Task: estimate the PET-MAD-S 1.6 (machine-learned potential) result for a SrGeSe3(001) slab in C2/m, #12 (4.7 Å film).
Answer: E_surf 0.16 J/m2

Task: estimate the PBEsol result for a neutral In monovacancy in Mn2FeInN in P4/mmm, #123 (30-atom cell) (remark: doubtful: it relaxed to a cell whose proportions differ from the given one's by over 8%).
Answer: D(E) averaged from about 0.4 eV below to about 0.4 eV above EF 0.961 states/eV per atom, degree of spin polarisation around EF -10.63 %, total spin magnetic moment of the cell 20.6 μ_B and maximum local spin moment 1.539 μ_B

Task: estimate the HSE06 result for a CaLa2ThN4(100) slab in I4/mmm, #139 (7.7 Å film).
Answer: ionization potential (IP) 3.30 eV

Q: What does LDA give for a SnSi3C2Ge2(110) slab in Fmm2, #42 (12.3 Å film)?
A: The ionization potential (IP) is 4.81 eV.

Q: What does mBJ give for Sn4Hg2SeS2Te3 in Pm, #6?
A: The threshold energy for strong absorption (10 per micrometer) is 1.356 eV, the reflectivity R(λ = 589 nm) is 46.60 %, the n at 589 nm is 3.789, the extinction coefficient k at 589 nm is 2.334, the n at 193 nm is 1.354 and the extinction coefficient k at 193 nm is 1.840.

Task: estimate the r2SCAN result for a L12 TaRh3(111) slab (6.7 Å film).
Answer: ⟨dNN⟩ 2.659 Å, height difference between the highest and lowest nuclei in the film 4.347 Å and minimum nearest-neighbour distance 2.644 Å

Q: What does LDA give for Ti7VC4 in R3m, #160 (remark: doubtful: it includes the strain energy of another functional's geometry)?
A: The ΔEf is -0.65 eV/atom.

Q: What does MS-PBEl give for a neutral C vacancy (site 1 of 3) in TiTa3Nb2C3 in P3m1 (36-atom cell, from the pure elements) (remark: doubtful: it includes the strain energy of another functional's geometry)?
A: The formation enthalpy is 2.98 eV.

Q: What does HSEsol+SOC give for a ZnInAsTe(11-20) slab in R3m, #160 (4.3 Å film)?
A: The calculated Eg^dir is 2.472 eV.

Q: What does PBEsol give for a neutral Pb monovacancy (next to 5 Se and 1 Te) in Pb2Sn8Se5Te5 in P1, #1 (40-atom cell, from the pure elements)?
A: The formation enthalpy is 0.99 eV.

Q: What does r2SCAN give for a neutral Fe vacancy in Ta3Nb4Fe in P4/mmm (32-atom cell) (remark: doubtful)?
A: The total spin magnetic moment of the cell is 2.263 μ_B.

Q: What does r2SCAN give for a neutral Be monovacancy in CsBe2I5 in C2, #5 (32-atom cell, from the pure elements) (remark: doubtful: it includes the strain energy of another functional's geometry)?
A: The formation enthalpy is 3.16 eV.